| Crystal | Space group | System | Functional | Surface formation energy [J m⁻²] |
|---|---|---|---|---|
| Eu5Pb3 | I4/mcm | (100) surface, ending in Eu over Pb | r2SCAN | 0.9 |